At the vdW-DF-cx level, CoPd$_{4}$In [Cmmm, orthorhombic] (in the AuPd$_{4}$In lattice) shows a magnetic moment of 0.38 μB/atom.

According to HSE06, NbCoSe$_{2}$ [P-4m2, tetragonal] (under biaxial strain of +2.4% in the (001) plane) has a magnetic moment of 0.14 μB/atom.